Computed values

compound	space group	theory	shear modulus [GPa]	Young's modulus [GPa]	Poisson ratio	density [g/cm³]	hydrostatic bulk modulus [GPa]	universal anisotropy index
C6H4N2S2	P21/c, no. 14	r2SCAN+rVV10	6.7	17.4	0.30	1.68	13.4	2.7